compound & system & theory & remark & nuclear quadrupole coupling constant C_Q of ¹⁷O [MHz] & asymmetry η_Q of the quadrupole coupling tensor \\
\hline
reduced-density amorphous InGaZnO4 (ρ = 5.53 g cm⁻³) & O atom (neighbours Ga at 1.82 Å (which has 4 O), Zn at 2.04 Å (5 O), In at 2.20 Å (5 O), Zn at 2.23 Å (3 O); 2.74 Å from the defect) at interstitial H (charge -1; as H on metal; nearest metals Zn at 1.6 Å, Zn at 2.0 Å, Zn at 2.6 Å, Ga at 3.1 Å and Ga at 3.2 Å) & HSE06 on r2SCAN geometries & such values missed their lab check; a learned potential made the glass; usually not the lowest form at this charge & -4.43 & 0.78 \\